Calculated properties

| formula | symmetry | functional | remark | result |
|---|---|---|---|---|
| C14H16CoO9 | P-1 | DFT-HSE06 | - | calculated minimum vertical gap between the valence and conduction bands 3.69 eV |
| NiCu4Au5 | P4/mmm | DFT-r2SCAN | - | EFG Vzz (Ni) -0.98 ×10²¹ V/m²; quadrupole asymmetry parameter for nickel 0.00; Ni quadrupolar coupling constant CQ (absolute value) 3.84 MHz; highest NQR transition frequency for Ni 1.92 MHz |
| SrLa4Zn5 | P4/mmm | DFT-r2SCAN | - | La–Zn nearest-neighbor distance 3.21 Å; Sr–Zn nearest-neighbor distance 3.39 Å |
| Ca3Mg | Pm-3m | DFT-r2SCAN | - | imaginary dielectric function ε2 (interband only) at 0.5 eV 93; imaginary dielectric function ε2 (interband only) at 0.75 eV 36; imaginary dielectric function ε2 (interband only) at 1 eV 21; imaginary dielectric function ε2 (interband only) at 1.25 eV 12; imaginary dielectric function ε2 (interband only) at 1.5 eV 9.1; imaginary dielectric function ε2 (interband only) at 2 eV 4.6 |
| C13H13BrO3S | P-1 | r2SCAN+rVV10 | - | effective mass of electrons 6.10 m0 |
| YbTi2Al20 | Fd-3m | DFT-r2SCAN | metallic, and in good metals electrons carry most of the heat | K/μ 1.51; longitudinal sound velocity 7.08 km/s; transverse elastic wave velocity vt 4.20 km/s; Debye-averaged speed of sound 4.65 km/s; TD 541 K; amorphous limit of the lattice thermal conductivity 1.3 W/mK |
| NaZn13 | Fm-3c | DFT-r2SCAN | - | imaginary dielectric function ε2 (interband only) at 3 eV 19; imaginary dielectric function ε2 (interband only) at 5 eV 3.1 |
| ordered Zr0.5Ti0.5F3 | R-3m | r2SCAN+U | - | Zr–F nearest-neighbor distance 2.02 Å; Ti–F nearest-neighbor distance 2.11 Å |